{"formula": "Rb2LiAgThO4", "sg": "Cm", "xc": "r2SCAN meta-GGA", "remark": "without LO-TO splitting", "top optical phonon [cm⁻¹]": 611}
{"formula": "Ru3CuAl2", "sg": "P4/mmm", "xc": "DFT (PBEsol)", "remark": "without LO-TO splitting", "top optical phonon [cm⁻¹]": 332}
{"formula": "Ga₃MgSr", "sg": "I4̄m2, No. 119", "case": "keeping the SrMgAl₃ lattice", "xc": "SevenNet-0 (machine-learned potential)", "remark": "without LO-TO splitting", "top optical phonon [cm⁻¹]": 175}
{"formula": "Ti₂N₂O", "sg": "Cmc2₁, No. 36", "xc": "GAM", "remark": "without LO-TO splitting", "top optical phonon [cm⁻¹]": 831}